{"compound": "amorphous InGaZnO4 (cooled at 3 K/ps)", "system": "In atom (bonded to 4 O; 3.23 Å from the defect) at interstitial H (charge -1; as H on metal; nearest metals Zn at 1.8 Å, Zn at 2.0 Å, Ga at 2.0 Å, Ga at 2.8 Å and Zn at 3.1 Å)", "method": "DFT-r2SCAN", "remark": "not checked against measurements; a learned potential made the glass; usually not the lowest form at this charge; without the cell's charged background, about 0.2 eV higher per unit of positive charge; with the core hole its sign may differ", "initial-state In 1s core-level binding energy shift relative to the In average in the defect-free film [eV]": 0.43, "initial-state In 1s core-level shift (CLS) from the same atom's binding energy in the pristine structure [eV]": 0.00}
{"compound": "a-InGaZnO (In:Ga:Zn = 4:2:3)", "system": "In atom (bonded to 5 O; to 6 O without the defect; 3.64 Å from the defect) at interstitial H (charge -1; as H on metal; nearest metals In at 1.8 Å, In at 2.1 Å, Zn at 2.5 Å, Ga at 2.5 Å and Zn at 3.2 Å)", "method": "DFT-r2SCAN", "remark": "not checked against measurements; a learned potential made the glass; usually not the lowest form at this charge; without the cell's charged background, about 0.2 eV higher per unit of positive charge; with the core hole its sign may differ", "initial-state In 1s core-level binding energy shift relative to the In average in the defect-free film [eV]": 0.11, "initial-state In 1s core-level shift (CLS) from the same atom's binding energy in the pristine structure [eV]": 0.04}
{"compound": "a-InGaZnO (In:Ga:Zn = 10:1:1)", "system": "In atom (bonded to 6 O; 2.64 Å from the defect) at interstitial H (charge +1; as a hydroxyl; nearest metals In at 2.6 Å, In at 2.6 Å, Ga at 2.7 Å, In at 3.1 Å and Zn at 3.2 Å)", "method": "DFT-r2SCAN", "remark": "not checked against measurements; a learned potential made the glass; without the cell's charged background, about 0.2 eV higher per unit of positive charge; with the core hole its sign may differ", "initial-state In 1s core-level binding energy shift relative to the In average in the defect-free film [eV]": -0.22, "initial-state In 1s core-level shift (CLS) from the same atom's binding energy in the pristine structure [eV]": -0.08}